Computed values

Formula & Space group & Case & Functional & Remark & Result \\
\hline
an O vacancy holding one H in amorphous InGaZnO4 of low density (4.75 g/cm³) & - & charge 0, with H bonded to Zn at 1.75 Å, In at 1.98 Å, In at 2.02 Å, and 2.55 Å from the nearest O & r2SCAN meta-GGA & a learned potential made the glass & Q_B(H) -0.47 e \\
a free-standing (010) film of 6 cation layers cut from monoclinic (P21/c) Hf0.5Zr0.5O2 & - & Hf and Zr in alternate planes, with 2 × (O added as a peroxide) on each face per 27 Å² cell & PBEsol on r2SCAN+rVV10 geometries & not checked against measurements & surface energy σ (mean of both faces, relative to the crystal and free O2 at 0 K) 1.28 J m-2; relative energy (references: bulk monoclinic P21/c and free O2, 0 K) 355.1 meV per cation; E_ads per O bound as peroxide (vs. bare film + O2, negative if favorable) -0.092 eV; absolute vacuum-level difference between the two surfaces 0.03 eV \\
Si0.5Ge0.5(100)-2×1 with 1 ML of H (one on every dimer atom) & - & Br atom (bonded to Ge of the surface) of reacted Br2 (split into Br (on Ge) and Br (on Si)), adsorbed at an areal density of 0.82/nm² & r2SCAN ΔSCF on r2SCAN+rVV10 geometries & not checked against measurements; one random arrangement of the alloy; other products may be lower & Br 3d5/2 XPS chemical shift referenced to the Br-bonded Br atom of gas-phase Br2 -3.94 eV; initial-state part of the Br 3d5/2 XPS chemical shift relative to bromine bonded to one neighboring bromine in Br2 vapor -1.64 eV; final-state part of ΔBE(Br 3d5/2) vs. Br bonded to Br in Br2(g) -2.30 eV \\
rutile-phase TiO2 & - & fully strained (101) epi film on RuO2, SG P21/c, ideal rutile a, b, c axes & PBEsol on r2SCAN+rVV10 geometries & this method missed its lab check & clamped-ion permittivity ε_∞,a 7.61; high-frequency dielectric constant along b 7.37; cc component of the high-frequency dielectric tensor ε_∞ 8.78 \\
single Ru adatom on bare C54-TiSi2(001) & - & with any surface reaction taken into account & r2SCAN+rVV10 & this method missed its lab check; may include a change of the surface itself; it reacts with the surface, and a lower structure may well be missing; the thin slab distorts; the surface is metastable, as it has a lower form & E_b = E_slab + E_atom − E_slab+atom 7.46 eV \\
wurtzite ZnO & - & (V(O)–Na(Zn)) defect complex, most stable geometry for each charge state & DD-r2SCAN & not checked against measurements & (+/−) charge transition level above the VBM 2.60 eV; pressure coefficient of the energy separation from the VBM up to the (+1/-1) level -52 meV/GPa; pressure coefficient of E_C − ε(+1/-1) 68 meV/GPa \\
hafnium atom replacing selenium in a free-standing 1T-HfSe2 monolayer & - & - & dielectric-dependent range-separated hybrid r2SCAN & a further charge may be stable & upper end of the range of stable charges 2 e; q_min (stable charge states) -1 e \\
MoS2 & - & recoiling Mo atom, 2H polytype, bonded to 6 S, 150-atom cell at 0 K, at r2SCAN+rVV10's lattice, kicked about 3° off the line of one of its bonds, towards that neighbour, 3° from pointing at a bonded neighbour, 130° from the c axis, on a line that passes 0.1 Å from the S atom 2.4 Å ahead & r2SCAN molecular dynamics & not checked against measurements; from the kinematics of one head-on collision with a free atom & minimum incident Xe ion energy to transfer the threshold displacement energy (any surviving defect) 16.8 eV; minimum incident electron energy to transfer the threshold displacement energy (any surviving defect) 486 keV \\
alpha-quartz SiO2 & P3221 & Hf on Si's site next to a vacancy of O, net spin 0 μB at charge +2 and 1 μB at charge +1, in a metastable form at charge +1 & HSE06 hybrid DFT & it has rearranged away from the named sites; one charge is never the lowest (negative U); an unsure charge correction; such energies were too low in their lab check & vertical luminescence energy for conduction-band electron capture, initial defect charge +2 1.05 eV; vertical absorption energy for exciting an electron from the defect at charge +1 to the conduction band 4.59 eV; vertical photoluminescence energy for hole capture at charge +1 3.24 eV; vertical photoionisation energy for hole release from charge state +2 6.77 eV \\
amorphous In-Ga-Zn oxide (In:Ga:Zn = 3:1:2) & - & O atom (bonded to 2 In, 1 Ga and 1 Zn; 3.09 Å from the defect) at interstitial H (charge -1; as H on metal; nearest metals Ga at 1.8 Å, In at 1.8 Å, Zn at 2.9 Å, In at 3.0 Å and In at 3.3 Å) & r2SCAN meta-GGA & not checked against measurements; a learned potential made the glass; usually not the lowest form at this charge; without the cell's charged background, about 0.2 eV higher per unit of positive charge; with the core hole its sign may differ & O 1s binding energy shift in the initial-state approximation, relative to the O mean in the pristine film 0.11 eV; O 1s binding energy shift in the initial-state approximation, relative to the same atom without the defect -0.07 eV \\
Ge-O bond-breaking step for Ge (cluster model Ge(GeH3)3-OH) reacting with H3PO4 in water & - & with 3 extra explicit water molecules and 1 M etchant, via an associative route & PBE0-D3(BJ)/SMD//B3LYP-D4 & this method missed its lab check & ΔG of the reactant complex vs. separated reactants (25 °C) 6.9 kJ/mol; relative Gibbs energy of the intermediate adduct (25 °C, separated reactants taken as zero) 31.2 kJ/mol; ΔG‡(TS2) with respect to the separated reactants for Ge–O bond scission at 25 °C 33.8 kJ/mol; product-complex free energy at 25 °C, referenced to the free reactants -9.9 kJ/mol \\
Ru(0001), with a quarter layer of O in hcp hollows (2×2), after adsorbing 11.9 F per nm² & - & 1.01 nm² cell & r2SCAN+rVV10 & a rebuilt layer, which a real surface needn't reach; from a provisional projection & ICOHP before modification, averaged over the intact back bonds to the O and Ru neighbors of surface Ru that goes on to bind 1 added F -1.63 eV; ICOHP averaged over the intact back bonds from surface Ru carrying 1 added F to its O and Ru neighbors, after modification -1.61 eV \\
H-passivated Si(100)-2×1 with each dimer atom bonded to one H & - & reaction Mo(MeCp)(CO)2(NO) → Mo(MeCp)(CO)(NO)* + CO (Mo(MeCp)(CO)2(NO) = dicarbonyl(methylcyclopentadienyl)(nitrosyl)molybdenum), lateral cell area 1.18 nm², under 10 Pa of gas & transition-state theory on optB88-vdW//r2SCAN+rVV10 & r2SCAN+rVV10 missed its lab check on sticking probabilities & Arrhenius activation energy at 250 °C, relative to the adsorbed state 1.50 eV; log10 of the first-order rate constant for reaction of the adsorbed species, in s⁻¹, at 250 °C -1.7; log10 of the backward rate constant (s⁻¹) at 250 °C 4.5; log10 of the probability of reaction per gas-surface collision at 250 °C -13.4 \\
an interstitial O2 molecule in amorphous In-Ga-Zn oxide (In:Ga:Zn = 1:3:2) & - & at a site beside a void where it rests at charge 0 as a triplet O2 molecule, with O bonded to no metal, and O bonded to no metal & HSE06 (relaxed in HSE06) & a learned potential made the glass; not checked against measurements, and a related check on crystals missed; one site in one model & (0/2−) charge transition level below the CBM 0.38 eV; (0/−) charge transition level below the CBM 0.28 eV; (−/2−) charge transition level below the CBM 0.48 eV \\
pseudomorphic W film on the bare Ta-terminated θ-TaN(0001) surface & - & 3 atomic layers & r2SCAN+rVV10 & the slab's magnetism may be an artefact & workfunction 4.68 eV; nearest-neighbour distance between first-layer atoms and substrate Ta atoms 2.74 Å; Bader charge per atom in the first layer -0.21 e; size of the outermost atomic layer's Hirshfeld spin moment, per atom 0.00 μB; surface-layer d-band centre with respect to the Fermi level 0.02 eV \\
free pair of neutral magnesium and nickel atoms & - & lowest state found, referenced to the free atoms & scalar-relativistic ωB97M-V & not checked against measurements & E_int at R = 0.15 Å 11285.0 eV; E_int at R = 0.2 Å 6450.0 eV; E_int at R = 0.25 Å 4113.1 eV; E_int at R = 0.3 Å 2707.9 eV; E_int at R = 0.35 Å 1819.3 eV; E_int at R = 0.4 Å 1262.4 eV \\